Mn6Al2O (space group P-3m1) | r²SCAN | DOS within ~0.2 eV of EF: 0.596 states/eV per atom | spin polarization ratio near the Fermi energy: -40.56 % | maximum local spin moment: 3.546 μB
MnTiVO4 (space group Cm, No. 8), (010)-plane biaxial strain: +1.6%, cell clamped out of plane | PBEsol (remark: doubtful: the average over energy may be far from the value at the Fermi level itself, and can even change the other way) | DOS within ~0.2 eV of EF: 0.354 states/eV per atom